MoO<sub>2</sub>Cl<sub>2</sub>* on Si-precovered Mo(110), 10.7 Si nm⁻², 1.12 nm² of surface per periodic cell by rev-vdW-DF2 (remark: this method missed its lab check on clean surfaces; an adsorbed state may be short-lived; it may split as it lands) -> weakening of adsorption relative to the clean surface (positive if weaker) 2.89 eV
atomic O on the Si-terminated C54-TiSi2(111) surface, axes a < b < c, 1.5 O atoms/nm², most stable site by r2SCAN+rVV10 on rescaled rev-vdW-DF2 geometries (remark: the same calculation in rev-vdW-DF2 missed its lab check on pure metals; the clean surface is partly reconstructed) -> oxygen chemisorption energy (gas reference: H<sub>2</sub>O minus H<sub>2</sub>, exothermic negative) -1.17 eV
initially bare AlN(10-10), after replacing 4.3 N per nm² by 3 F each, 0.93 nm² cell by r2SCAN+rVV10 (remark: a rebuilt layer, which a real surface needn't reach; from a provisional projection) -> average ICOHP of uncleaved aluminum–nitrogen back bonds before the surface is modified (raised surface Al with 3 added F attached) -7.38 eV, mean ICOHP after surface treatment for the intact aluminum–nitrogen back bonds of a lifted surface Al attached to 3 added F -5.97 eV
one oxygen atom incorporated on the molybdenum sublattice of Mo<sub>3</sub>Si at 1.5 Å below the silicon-terminated (110) face, oxygen relaxes away from the ideal site by rev-vdW-DF2 (remark: this method missed its lab check on pure metals; metastable, as the impurity lies lower away from the site) -> ΔE for host + H<sub>2</sub>O(g) → host with O replacing one Mo + H<sub>2</sub>(g) + Mo(s) 1.76 eV, impurity segregation energy, E(this site) − E(same site type 4.1 Å deep) -0.95 eV
amorphous InGaZnO_x (In/Ga/Zn molar ratio 2/1/2), O atom (neighbours Ga at 1.81 Å (which has 4 O), Ga at 1.85 Å (4 O), Zn at 1.95 Å (4 O)), pristine structure from quench run 1 by r2SCAN ΔSCF (remark: not checked against measurements; a learned potential made the glass) -> O 1s core-level binding energy shift relative to the O average in the defect-free film 0.39 eV
Si0.5Ge0.5(100)-(2×1), with one H on each dimer atom, C atom (bonded to H, C and N; one of 2 alike) of intact adsorbed 1,3-dimethylimidazol-2-ylidene, coverage 0.82 per nm² by r2SCAN ΔSCF on r2SCAN+rVV10 geometries (remark: one random arrangement of the alloy; at best metastable, as a reacted form is lower; a bond of the surface opens; less sure, as electrons probably drifted into a level that the hole pulls down) -> C 1s XPS binding energy referred to the vacuum level of the surface before adsorption and calibrated to a single measured peak 291.66 eV
a-InGaZnO<sub>4</sub> at a low density of 5.24 g/cm³, O atom (neighbours Zn at 1.95 Å (which has 4 O), In at 2.05 Å (5 O), In at 2.07 Å (5 O)), pristine structure from quench run 1 by LAK ΔSCF on r2SCAN geometries (remark: not checked against measurements; a learned potential made the glass) -> O 1s core-level binding energy shift relative to the O average in the defect-free film -0.55 eV
amorphous Si3N4 with 4.3 NH2 and 4.3 NH per nm², carrying the product of Ru(chd)(CO)3 → Ru(chd)(CO)2* + CO, reaction Ru(chd)(CO)2* + H2 → RuH(CO)2(chd·H)* (and then RuC8H10O2 leaves to the gas), in-plane cell area 1.16 nm², pressure of the gas 10 Pa by transition-state theory on ωB97M-V//r2SCAN+rVV10 (remark: not checked against measurements; its edge-sharing tetrahedra may be unusually reactive; one patch of a glass that a learned potential made; the slab has a lower form) -> log k (base 10, k in s⁻¹) for the surface reaction from the adsorbed state at 250 °C 3.8